DFT results

* rhombohedral Sb2Te3 (R-3m, no. 166), Y_Sb: DD-RSH-CAM closest yttrium–tellurium distance, charge state 0 3.05 Å, Y displacement from the ideal lattice site, charge state 0 0.12 Å